Formula  Symmetry  Case  Functional  Remark  Result  measured
Pt2La3Ge4  No. 12  -  HSE12s  -  DOS within ~0.2 eV of EF 0.384 states/eV per atom  -
Ti2Zn5Si  Pbam  (100) surface, 10.9 Å film  hybrid DFT (HSE06)  -  DOS within ~0.2 eV of EF 0.377 states/eV per atom  -
Heusler InNi2Zr  No. 225  (110) slab, 4.4 Å slab  vdW-DF-C09  -  DOS within ~0.2 eV of EF 1.101 states/eV per atom  -
Pd2Nb5  No. 139  (100) slab, 6.6 Å slab  r2SCAN+SOC  -  DOS within ~0.2 eV of EF 1.182 states/eV per atom  -
AgZrHf  No. 107  (110) slab, 6.8 Å slab  hybrid DFT (HSE06)  -  DOS within ~0.2 eV of EF 1.053 states/eV per atom  -
NiCo3  No. 139  (100) slab, 3.5 Å slab  DFT (r2SCAN)  -  DOS within ~0.2 eV of EF 0.796 states/eV per atom; maximum site-projected spin moment 2.022 Bohr magnetons  -
NbZr3HfN5  No. 44  (010) slab, 9.0 Å slab  DFT (r2SCAN)  -  DOS within ~0.2 eV of EF 0.306 states/eV per atom  -
ZnAuMgBa  No. 160  (11-20) slab, 9.4 Å slab  DFT-PBEsol  -  DOS within ~0.2 eV of EF 0.639 states/eV per atom  -
PdAuIn2  P-3m1  (10-10) surface, 7.3 Å film  r2SCAN+SOC  -  DOS within ~0.2 eV of EF 0.446 states/eV per atom  -
GaCoMn  No. 107  (110) slab, 8.3 Å slab  DFT (r2SCAN)  -  DOS within ~0.2 eV of EF 0.290 states/eV per atom; DOS spin polarization near EF 46.17 %; maximum site-projected spin moment 3.836 Bohr magnetons  -
Cu2Sb3  R-3c  (10-11) surface, 11.2 Å film  DFT (r2SCAN)  -  DOS within ~0.2 eV of EF 0.386 states/eV per atom  -
PdNi2InSb  P3m1  (11-20) surface, 8.4 Å film  HSE12s  -  DOS within ~0.2 eV of EF 0.374 states/eV per atom  -
CuAu4Pd3  No. 12  (010) slab, 8.0 Å slab  r2SCAN+SOC  -  DOS within ~0.2 eV of EF 0.492 states/eV per atom  -
Mo2WTa3  No. 123  (101) slab, 12.1 Å slab  DFT-PBEsol  -  DOS within ~0.2 eV of EF 0.885 states/eV per atom  -
In3PtBa  No. 129  (100) slab, 7.2 Å slab  r2SCAN+SOC  -  DOS within ~0.2 eV of EF 0.666 states/eV per atom  -
AlCo2Ti3  No. 123  (110) slab, 6.0 Å slab  DFT-PBEsol  -  DOS within ~0.2 eV of EF 0.908 states/eV per atom; maximum site-projected spin moment 0.000 Bohr magnetons  -
ZnAgPtSc  -  (110)-oriented film, ~9 Å thick, outermost Ag replaced by Au  DFT (r2SCAN)  doubtful  DOS within ~0.2 eV of EF 0.445 states/eV per atom  -
MgCa5  No. 187  -  hybrid DFT (HSE06)  -  DOS within ~0.2 eV of EF 0.927 states/eV per atom  -
AlNi4  No. 74  (001) slab, 11.9 Å slab  DFT-PBEsol  -  DOS within ~0.2 eV of EF 1.171 states/eV per atom; DOS spin polarization near EF -34.00 %; maximum site-projected spin moment 0.293 Bohr magnetons  -
Ta6Ru5Rh  -  (100) film, about 12 Å thick ({110} on the underlying tetragonal axes)  HSE03  -  DOS within ~0.2 eV of EF 0.698 states/eV per atom  -
Ir2ZnAl  -  (110) film, about 13 Å thick, with Cu for the outermost Ir  HISS  doubtful  DOS within ~0.2 eV of EF 0.265 states/eV per atom  -
Zr4N3  No. 139  (100) slab, 9.1 Å slab  DFT (r2SCAN)  -  DOS within ~0.2 eV of EF 0.542 states/eV per atom  -
InCu2Ca  No. 51  (001) slab, 7.2 Å slab  HISS  -  DOS within ~0.2 eV of EF 0.506 states/eV per atom  -
SnIr2SrSb  No. 129  (100) slab, 6.6 Å slab  HSE12s  -  DOS within ~0.2 eV of EF 0.449 states/eV per atom  -
Al2Ta3  No. 127  (100) slab, 13.8 Å slab  MGGAC  -  DOS within ~0.2 eV of EF 0.513 states/eV per atom  -
Sm2O2S  No. 164  -  DFT-PBEsol  -  DOS within ~0.2 eV of EF 2.988 states/eV per atom; DOS spin polarization near EF 100 %; maximum site-projected spin moment 4.980 Bohr magnetons  -
Mn2TaSi  No. 225  (110) slab, 6.2 Å slab  DFT-PBEsol  -  DOS within ~0.2 eV of EF 0.800 states/eV per atom; DOS spin polarization near EF -29.86 %; maximum site-projected spin moment 1.831 Bohr magnetons  -
corundum-type V2O3  No. 167  -  DFT-PBEsol  -  DOS within ~0.2 eV of EF 0.305 states/eV per atom; DOS spin polarization near EF 22.86 %; maximum site-projected spin moment 0.863 Bohr magnetons  ordered moment = 1.2 μB (for V)
ordered MoP1.5As0.5  No. 8  (010) slab, 9.4 Å slab  BEEF-vdW  -  DOS within ~0.2 eV of EF 0.706 states/eV per atom  -
Hf2Ni2Au  P4/mbm  (100) surface, 10.4 Å film  DFT-PBEsol  -  DOS within ~0.2 eV of EF 0.616 states/eV per atom  -
Sr2P  No. 166  (11-20) slab, 6.7 Å slab  hybrid DFT (HSE06)  -  DOS within ~0.2 eV of EF 0.525 states/eV per atom  -
MnNb8  No. 139  (100) slab, 9.7 Å slab  r2SCAN+rVV10  -  DOS within ~0.2 eV of EF 1.038 states/eV per atom  -